Calculated properties

compound & symmetry & system & functional & remark & result \\
\hline
orthorhombic AuCu$_{14}$Zn & Amm2, #38 & neutral interstitial C, calculated in a cell of 48 atoms & r²SCAN & - & density of states within about 0.4 eV of the Fermi level 0.285 states/eV per atom \\
Ru2Ni3CuAl6 & P4mm & - & HSE & - & density of states within about 0.4 eV of the Fermi level 0.266 states/eV per atom \\
tetragonal Mg$_2$Sc$_3$Ag & P4/mmm, #123 & neutral interstitial H, calculated in a cell of 24 atoms & optB88-vdW & - & density of states within about 0.4 eV of the Fermi level 1.038 states/eV per atom \\
monoclinic niobium ditelluride & C2/m, #12 & Mg-for-Nb substitution (site 2 of 2), 1/9 substitution & r²SCAN & - & density of states within about 0.4 eV of the Fermi level 0.513 states/eV per atom \\
monoclinic Rb$_2$WF$_4$Cl$_2$ & C2/m, #12 & I-for-Cl substitution, 1/8 substitution & r²SCAN & - & density of states within about 0.4 eV of the Fermi level 0.623 states/eV per atom \\
hexagonal MnCoGe & - & Fe-for-Mn substitution, dopant: Fe, 25% & r2SCAN+rVV10 & - & density of states within about 0.4 eV of the Fermi level 0.512 states/eV per atom; spin polarisation near the Fermi level -21.12 %; net spin moment of the cell 16.48 μB; largest spin moment on one atom 3.651 μB \\
tetragonal Sr$_2$AgGa$_3$Al$_4$ & P$\bar{4}$m2, #115 & Cd-for-Ag substitution, 1/4 substitution & TM & - & density of states within about 0.4 eV of the Fermi level 0.264 states/eV per atom \\
orthorhombic LaIrIn$_4$ & Pmma, #51 & neutral vacancy on the Ir sublattice, calculated in a cell of 24 atoms & GGA-PBEsol & doubtful: the average over energy may be far from the value at the Fermi level itself, and can even change the other way & density of states within about 0.4 eV of the Fermi level 0.439 states/eV per atom \\
AgCu2I4 & P-42m & - & vdW-DF3-opt1 & - & density of states within about 0.4 eV of the Fermi level 0.774 states/eV per atom \\
monoclinic Mg$_4$Zr$_4$Pd$_7$Pt & Cm, #8 & - & BEEF-vdW & - & density of states within about 0.4 eV of the Fermi level 0.654 states/eV per atom; energy of mixing from MgZrPd2 and MgZrPt2 in the P63/mmc structure -6.030 meV/atom \\
NbNi9Si2 & P4/mmm & - & GGA-PBEsol & - & density of states within about 0.4 eV of the Fermi level 0.520 states/eV per atom \\
tetragonal MnNiZn$_6$ & P4/mmm, #123 & - & DFT-LDA & - & density of states within about 0.4 eV of the Fermi level 0.419 states/eV per atom; spin polarisation near the Fermi level -11.00 %; largest spin moment on one atom 2.743 μB \\
Ti$_2$AlC MAX phase & - & - & GGA-PBEsol & - & density of states within about 0.4 eV of the Fermi level 0.389 states/eV per atom \\
monoclinic Hf$_2$Ni$_2$Si$_3$ & P2$_1$/m, #11 & As-for-Si substitution (3-fold site), 1/12 substitution & BEEF-vdW & - & density of states within about 0.4 eV of the Fermi level 0.424 states/eV per atom \\
CrCo5As & P4/mmm & neutral Cr-on-As antisite, 28-atom cell & GGA-PBEsol & - & density of states within about 0.4 eV of the Fermi level 1.136 states/eV per atom; spin polarisation near the Fermi level -14.87 %; net spin moment of the cell 3.952 μB; largest spin moment on one atom 0.696 μB \\
orthorhombic MgRh$_2$Si & Cmcm, #63 & neutral vacancy on the Rh sublattice, calculated in a cell of 24 atoms & HSE & - & density of states within about 0.4 eV of the Fermi level 0.354 states/eV per atom \\
tetragonal V$_3$B$_2$ & P4/mbm, #127 & Cu-for-vanadium substitution (6-fold site), dopant: Cu, 16.7% & r²SCAN & - & density of states within about 0.4 eV of the Fermi level 0.581 states/eV per atom \\
epsilon-titanium monoxide & - & Co-for-Ti substitution (6-fold site), 1/18 substitution & r²SCAN & - & density of states within about 0.4 eV of the Fermi level 0.213 states/eV per atom; spin polarisation near the Fermi level -3.38 %; net spin moment of the cell 1.895 μB; largest spin moment on one atom 1.684 μB \\
trigonal Ti$_3$Cu$_4$Ge$_2$ & P31m, #157 & - & r²SCAN & - & density of states within about 0.4 eV of the Fermi level 0.498 states/eV per atom \\
Ta2RhC & R-3m & Mo substituting for Ta, 1 in 14 & HSE & - & density of states within about 0.4 eV of the Fermi level 0.393 states/eV per atom \\
trigonal NbMo$_2$CrN$_4$ & P3m1, #156 & Sb-for-Nb substitution, 1/4 substitution & r2SCAN+SOC & - & density of states within about 0.4 eV of the Fermi level 0.452 states/eV per atom \\
orthorhombic PtPdSi & Pnma, #62 & neutral vacancy on the Si sublattice, calculated in a cell of 24 atoms & r2SCAN+SOC & - & density of states within about 0.4 eV of the Fermi level 0.324 states/eV per atom \\
rhombohedral ScTi$_2$VO$_6$ & R3, #146 & neutral vacancy on the Sc sublattice, calculated in a cell of 40 atoms & r²SCAN & - & density of states within about 0.4 eV of the Fermi level 0.400 states/eV per atom; spin polarisation near the Fermi level 37.03 %; net spin moment of the cell 12.98 μB; largest spin moment on one atom 2.116 μB \\
triclinic Zr$_{13}$V$_2$Ni$_{12}$Al$_3$ & P1, #1 & small pair separation & r²SCAN & - & density of states within about 0.4 eV of the Fermi level 0.762 states/eV per atom; spin polarisation near the Fermi level 2.27 %; net spin moment of the cell 3.163 μB; largest spin moment on one atom 2.280 μB \\
trigonal calcium digermanide & P$\bar{3}$m1, #164 & neutral vacancy on the Ge sublattice (site 2 of 4), calculated in a cell of 36 atoms & GGA-PBEsol & - & density of states within about 0.4 eV of the Fermi level 0.246 states/eV per atom \\
orthorhombic Ti$_4$MoSi$_3$ & Cmmm, #65 & neutral vacancy on the Si sublattice (next to 1 Mo, 3 Si and 8 Ti), calculated in a cell of 32 atoms & r²SCAN & - & density of states within about 0.4 eV of the Fermi level 0.736 states/eV per atom \\
Sc7P3 & P63mc & - & GGA-PBEsol & - & density of states within about 0.4 eV of the Fermi level 0.995 states/eV per atom \\
hexagonal La$_5$Sb$_3$Br & P6$_3$/mcm, #193 & neutral vacancy on the La sublattice (8-fold site), calculated in a cell of 36 atoms & GGA-PBEsol & - & density of states within about 0.4 eV of the Fermi level 0.755 states/eV per atom \\
trigonal K$_3$Ta$_2$PbO$_9$ & P$\bar{3}$m1, #164 & neutral vacancy on the K sublattice (site 2 of 2), calculated in a cell of 30 atoms & r2SCAN+rVV10 & - & density of states within about 0.4 eV of the Fermi level 0.540 states/eV per atom \\
Sr2Ga3 & Fdd2 & - & r²SCAN & - & density of states within about 0.4 eV of the Fermi level 0.484 states/eV per atom \\
tetragonal TaIr$_3$Al$_2$ & P4/mmm, #123 & - & GGA-PBEsol & - & density of states within about 0.4 eV of the Fermi level 0.299 states/eV per atom \\
tetragonal TiPd$_6$In & P4/mmm, #123 & neutral Ti-on-Pd antisite (next to 8 Pd and 4 Ti), calculated in a cell of 32 atoms & r²SCAN & - & density of states within about 0.4 eV of the Fermi level 0.435 states/eV per atom \\